First-principles data

HSE06 run on GaBAs2 in P3m1 finished: calculated Eg (direct) = 0.869 eV
SOGGA run on TaNb2CN2 in P3m1, B substituting for C (site 1 of 2), 1 in 8 (remark: doubtful: it includes the strain energy of another functional's geometry) finished: substitutional energy = 0.73 eV
rev-vdW-DF2 run on GaAl4P2Sb3(0 1 0) slab in Cm, 4.2 Å slab (remark: doubtful: it includes the strain energy of another functional's geometry) finished: surface formation energy = 0.63 J m⁻²
rVV10 run on Pd3In in P63/mmc, neutral In_Pd, supercell size: 24 atoms finished: average DOS within approximately ±0.4 eV of the Fermi level = 0.475 states/eV per atom